| formula | space group | case | theory | remark | pair binding energy (negative = bound) [eV] |
|---|---|---|---|---|---|
| Al<sub>10</sub>Hg<sub>2</sub>NbTaTi<sub>2</sub> | Pmm2 | closely spaced impurity pair | r2SCAN+rVV10 | doubtful: it includes the strain energy of another functional's geometry | -0.877 |
| Cd<sub>5</sub>Hg<sub>2</sub>InS<sub>12</sub>Zn<sub>4</sub> | Cm | closely spaced impurity pair | vdW-DF2 | doubtful: it includes the strain energy of another functional's geometry | 0.177 |
| Ta6VMo5C2N6 | Cm | far pair | HSE06 | doubtful: it includes the strain energy of another functional's geometry | 0.063 |
| As<sub>7</sub>B<sub>2</sub>Ga<sub>2</sub>In<sub>4</sub>N | Cm | two solute atoms far from each other | SCAN+rVV10 | doubtful: it includes the strain energy of another functional's geometry | -0.175 |
| Al<sub>3</sub>Co<sub>5</sub>Si<sub>6</sub>Zn | P31m | two solute atoms far from each other | HSE06 | doubtful: it includes the strain energy of another functional's geometry | 0.738 |
| Ag<sub>7</sub>Al<sub>4</sub>Hg | P1 | closely spaced impurity pair | r2SCAN | doubtful: the reference from which the result counts may be unsound | 0.120 |
| ScTa5Nb10C8 | Pm | close pair | HISS | doubtful: it includes the strain energy of another functional's geometry | 0.307 |
| Ba<sub>4</sub>CuPt<sub>7</sub> | P2/m | two solute atoms far from each other | PET-OMAD-S (machine-learned potential) | - | -0.004 |
| Cd<sub>9</sub>Hg<sub>6</sub>Se<sub>13</sub>Te<sub>2</sub> | Cm | two solute atoms far from each other | r2SCAN | - | -0.144 |
| Cl<sub>8</sub>FRe<sub>3</sub> | Cm | two solute atoms far from each other | HSE06 | doubtful: it includes the strain energy of another functional's geometry | -0.419 |
| Al<sub>4</sub>O<sub>2</sub>PbTi<sub>11</sub> | Pm | closely spaced impurity pair | PET-OMat-S (machine-learned potential) | - | 0.165 |
| Hf8Zr2C7N | Cc | far pair | HSE06 | doubtful: it includes the strain energy of another functional's geometry | 0.011 |
| Ag<sub>3</sub>As<sub>2</sub>NO<sub>7</sub>Sc | Cm | two solute atoms far from each other | HSE06 | doubtful: the reference from which the result counts may be unsound | -0.429 |
| Ag<sub>4</sub>I<sub>4</sub>STe<sub>11</sub> | P1 | two solute atoms far from each other | PET-OMat-S (machine-learned potential) | - | -0.040 |
| CdS<sub>2</sub>Se<sub>10</sub>Zn<sub>11</sub> | P1 | middle pair | PET-OMAD-S (machine-learned potential) | doubtful: the cell, or its vacuum, may be too small for this result | -0.091 |
| B<sub>2</sub>C<sub>13</sub>Mo<sub>10</sub>Zr<sub>10</sub> | P1 | two solute atoms far from each other | PBEsol | doubtful: the cells may differ in a second way, such as a distortion that only some of them made, so their differences needn't come from the stated change | 0.286 |
| Al<sub>7</sub>GeIn<sub>4</sub>P<sub>12</sub> | P1 | middle pair | r2SCAN | doubtful: the reference from which the result counts may be unsound | -0.226 |
| Co<sub>5</sub>IrPd<sub>6</sub> | P3m1 | middle pair | PET-OMat-S (machine-learned potential) | - | 0.013 |
| Pd7WAl16 | Fmmm | close pair | revTPSS | doubtful: it includes the strain energy of another functional's geometry | -0.581 |
| Al<sub>5</sub>Fe<sub>8</sub>Ge<sub>2</sub>Zn | I4mm | two solute atoms far from each other | MACE-MPA-0 (machine-learned potential) | doubtful: it relaxed to a cell whose proportions differ from the given one's by over 8% | -0.176 |
| CoRh7Al8 | Cmmm | middle pair | HSE06 | doubtful: it includes the strain energy of another functional's geometry | -0.018 |
| Bi<sub>2</sub>Ca<sub>15</sub>Sr<sub>3</sub>Te<sub>16</sub> | P1 | two solute atoms far from each other | r2SCAN | doubtful: the cells may be in different spin or electronic states, so their differences needn't come from the stated change | -0.194 |
| Zn10S2TeSe7 | C2 | middle pair | LDA | doubtful: it includes the strain energy of another functional's geometry | -0.021 |
| LaSi<sub>4</sub>Zr<sub>7</sub> | Imma | two solute atoms far from each other | mBEEF | doubtful: it includes the strain energy of another functional's geometry | -0.118 |
| Nb4AgAu11 | Cm | far pair | HSE06 | doubtful: it includes the strain energy of another functional's geometry | -0.426 |
| Al<sub>9</sub>Ga<sub>2</sub>InP<sub>6</sub>Sb<sub>6</sub> | P1 | closely spaced impurity pair | PBEsol | doubtful: the reference from which the result counts may be unsound | 0.018 |
| As<sub>13</sub>Br<sub>2</sub>La<sub>26</sub>Te<sub>11</sub> | P1 | two solute atoms far from each other | PET-MAD-S 1.6 (machine-learned potential) | - | 0.011 |
| As<sub>2</sub>In<sub>6</sub>P<sub>5</sub>Zn | C2 | middle pair | CHGNet 0.3.0+D3(BJ) (machine-learned potential) | - | -0.046 |
| BrPb<sub>8</sub>S<sub>9</sub>Se<sub>2</sub>Sn<sub>4</sub> | P1 | middle pair | MACE-MPA-0 (machine-learned potential) | doubtful: it includes the strain energy of another functional's geometry | 0.198 |
| C<sub>24</sub>Mo<sub>13</sub>Si<sub>2</sub>Ti<sub>13</sub> | R3 | closely spaced impurity pair | r2SCAN | doubtful: the reference from which the result counts may be unsound | -3.336 |
| As<sub>14</sub>In<sub>2</sub>Te<sub>19</sub> | P1 | closely spaced impurity pair | rVV10 | - | -0.144 |
| Ga<sub>9</sub>S<sub>3</sub>Se<sub>5</sub>Te | P31m | closely spaced impurity pair | MACE-MPA-0 (machine-learned potential) | doubtful: it includes the strain energy of another functional's geometry | 0.045 |